First-principles data

Formula & Space group & System & Functional & Calculated smallest valence-to-conduction band gap at the same k-point [eV] \\
\hline
(001)-oriented Na2Li2HfO4 surface & C2/m, no. 12 & 12.2-Å-thick slab & vdW-DF2 & 3.260 \\
(010)-oriented Cs2AgCuO4 surface & Amm2, no. 38 & 5.2-Å-thick slab & HISS & 3.946 \\
(11-20)-oriented LiSrP surface & P6_3/mmc, no. 194 & 8.7-Å-thick slab & HSE06 & 1.544 \\
SnSSe & P6_3mc, no. 186 & - & LAK & 1.647 \\